Crystal, Symmetry, System, Functional, Remark, Result
α-Al₂O₃, -, "pair made of N on the O site and H at an interstitial site (N_{O}–Hᵢ), charge 0, C1 symmetry, local vibrational mode: the 2nd highest of 3, a bend or wag of H across its bond to N", PBEsol at r²SCAN's lattice, -, harmonic wavenumber ν̃ 1241 1/cm
4H-SiC, -, "Al on the Si site (Al_{Si}), 4H polytype, charge 0, spin 1/2, on the hexagonal site of Si, about C1 symmetry, nucleus: Si with 4 C at 1.85 to 1.90 Å, 1.85 Å from the atom with the most spin, mean of 2 alike", DFT-HSE06, the cell is far too small for this state; sensitive to the k-mesh, net spin within the atom's Voronoi cell 0.000 electrons; s-orbital spin population in the atom's PAW sphere -0.001 electrons; l = 1 component of the spin population in the atom's PAW sphere -0.002 electrons; d-orbital spin population in the atom's PAW sphere 0.004 electrons
the gas-phase dissociative electron attachment e⁻ + Fe(CO)2 → Fe(CO)⁻ + CO, -, -, B2GP-PLYP-D3(BJ)//ωB97X-D3(BJ), not checked against measurements; spin-contaminated, thermochemical threshold at 0 K 1.18 eV
amorphous InGaZnO4 (cooled at 3 K/ps), -, "H atom (of a hydroxyl; nearest O at 0.990 and 1.84 Å; its O has Zn at 2.02 Å (which has 4 O), In at 2.17 Å (5 O), In at 2.32 Å (5 O)) at interstitial H (charge -1; as a hydroxyl; nearest metals In at 2.5 Å, Zn at 2.6 Å, In at 2.6 Å, Ga at 2.8 Å and Zn at 2.8 Å)", DFT-r2SCAN, "such values missed their lab check, which had only other elements; a learned potential made the glass; it may ionize in a larger cell; metals trap two of the electrons, and in HSE06 such forms are almost never as stable as charge +1", C_Q(²H) 0.220 MHz; asymmetry parameter η of the electric field gradient tensor 0.04
OH-terminated amorphous SiO₂ (4.1 OH nm⁻²), -, "reaction [CHO2]* + Mo(CO)6 → [CHO2]Mo(CO)5* + CO at a full inhibitor layer of HCOOH (bound by HCOOH + OH* → CHO2* + H2O; 4.1 per nm²), in-plane cell area 1.45 nm²", rev-vdW-DF2//r²SCAN+rVV10, not checked against measurements; one patch of a glass that a learned potential made; the slab has a lower form, "reaction energy to the adsorbed products, relative to the separated reactants 0.45 eV; ΔEr for non-interacting reactants going to non-interacting products 0.62 eV"
gaseous WHCl3, -, name: trichlorohydridotungsten, ωB97M-V//ωB97X-D3(BJ), not checked against measurements, first vertical ionization energy 8.54 eV; adiabatic ionisation energy 8.32 eV; VEA 1.43 eV; electron affinity (adiabatic) 1.94 eV; anion vertical electron detachment energy (VEDE) 2.61 eV
beta-Ga₂O₃, C2/m, "interstitial O (Oᵢ), charge -1, spin 1/2, about Ci symmetry, nucleus: Ga with 6 O at 1.93 to 2.15 Å, 2.53 Å from the atom with the most spin, mean of 2 alike", DFT-HSE06, this charge is never the stable one; the isotropic part lacks core polarization, A_iso(⁶⁹Ga) -32.8 MHz; anisotropic part (A∥ − a_iso)/2 of the ⁶⁹Ga hyperfine interaction -0.91 MHz
m-ZrO₂, -, "As on the O site (As_{O}), charge +2, spin 1/2, on the O site with 3 Zr at a mean 2.09 Å, about C1 symmetry, nucleus: As with 1 O at 1.90 Å and 3 Zr at 2.58 to 2.86 Å, part of the defect and with the most spin", r²SCAN on HSE06 geometries, this charge is never the stable one, ⁷⁵As NQCC -352 MHz; net spin within the atom's Voronoi cell 0.498 electrons
"Si(100)-(2×1), with one H on each dimer atom", -, "etch step (*Ge)2(*GeH)SiH + H(g) → (*Ge)2SiH2 + *GeH• (H• breaking the Si-Ge dimer bond, from the Si side; Ge in place of three of the site's Si neighbours), 1.18 nm² cell", rev-vdW-DF2//r²SCAN+rVV10, not checked against measurements, reaction energy ΔEr from the isolated reactants to the product -1.52 eV
WC, P6̄m2, Ru on the W site (Ru_{W}), RPBE on r²SCAN geometries, not checked against measurements, heat of solution of ruthenium (references: bulk Ru and bulk W) 1.15 eV
equilibrium [MoOF₅]⁻(aq) + H₂O ⇌ [MoOF₅(OH)]²⁻(aq) + H⁺(aq), -, -, r²SCAN-D4/SMD//B3LYP-D4 with 12 explicit outer waters, the same calculation in ωB97M-V/SMD missed its lab check; the method's mean absolute error on like measurements is 2.6 log units, "dissociation constant (pKa, 25 °C) 6.4"
α-AlF3(01-12) with one added AlF3 unit, -, "ligand transfer F* + NbCl5 → Cl* + NbFCl4, which hands Cl to the added Al atom (originally bonded to 5 F), 1.92 nm² cell", transition-state theory on HSE06-D3(BJ)//r²SCAN+rVV10, r2SCAN+rVV10 missed its lab check on barriers; a higher saddle may lie on the way; a lower path may exist; the barrier may be largely the molecule's release from another site; the products lie above the transition state, log10 of the first-order rate constant in s⁻¹ for reaction of the adsorbed reactant at 150 °C -5.7; log10 of the first-order rate constant in s⁻¹ for reaction of the adsorbed reactant at 250 °C -2.1; log10 of the first-order rate constant in s⁻¹ for reaction of the adsorbed reactant at 350 °C 0.3
an adatom of F on free-standing monolayer InSe, -, -, dielectric-dependent range-separated hybrid r²SCAN, -, most positive stable charge state 1 e; most negative stable charge state -1 e
reaction Ni(iPr-amd)* → Ni(CH3CH(CH2)NC(CH3)NCH(CH3)CH3)* + H* on Al/Ni-terminated NiAl(110), -, "iPr-amd: N,N'-diisopropylacetamidinate", RPBE//rev-vdW-DF2, this method puts whole depositions too far uphill, reaction energy with each species adsorbed separately 0.84 eV
polar orthorhombic (Pca21) Hf0.5Zr0.5O2 with Sc on 6.25% of the cation sites and compensating vacancies on 1.56% of the O sites, -, "(111) film at +1% biaxial strain, one quasi-random Hf15Zr15Sc2O63 cell", r²SCAN+rVV10, not checked against measurements, theoretical band-gap energy (counting any defect levels) 3.89 eV
"Hf₀.₅Zr₀.₅O₂ with the monoclinic P21/c structure, Cd acceptors on 9.38% of the cation sublattice, O-site vacancies (4.69%) providing charge compensation", -, "fully relaxed, single Zr₁₅Hf₁₄Cd₃O₆₁ SQS", r²SCAN+rVV10, -, monoclinic β angle 98.4 deg; cell volume divided by the number of cation sites 34.93 Å³